Calculated properties

Task: estimate the r2SCAN+rVV10 result for Ga3Mo3Si2As (C2, monoclinic).
Answer: bulk elastic modulus 190 GPa

Q: What does r2SCAN+rVV10 give for CoLiC4O4 (P-43m, cubic)?
A: The magnetic moment is 0.0 μB per atom.

Task: estimate the DFT (r2SCAN) result for interstitial H in Ca6Ni16Si7 (R3m).
Answer: binding energy of an extra hydrogen atom to the host lattice 0.36 eV, relaxation volume Ω_rel of an interstitial hydrogen atom 3.7 Å³ and change in the cell's net magnetic moment due to a single hydrogen interstitial 0.00 μ_B

Task: estimate the DFT (r2SCAN) result for WCu3AsSe3 (I-43m, cubic) (spin-restricted).
Answer: calculated bandgap energy 1.1 eV

Task: estimate the r2SCAN+rVV10 result for ordered Ga0.25Al0.75Sb (I-42m, tetragonal).
Answer: formation enthalpy -0.2 eV/atom

Task: estimate the DFT (r2SCAN) result for ordered Zr3Ge0.5Si0.5 (110) (P-4, tetragonal).
Answer: specific surface energy 1.8 J/m^2

Q: What does DFT (r2SCAN) give for Ag5V2O8 (silver vanadium oxide) (P1, triclinic)?
A: The crystal density is 5.68 g/cm^3, the energy above the convex hull of competing phases is 35 meV per atom and the E_coh per atom is 4.38 eV/atom.

Q: What does DFT (r2SCAN) give for the (11-20) facet of Lu-Ta-Re-Os compound LuTa4Re3Os2 (R-3m, rhombohedral)?
A: The specific surface energy is 3.0 J/m^2.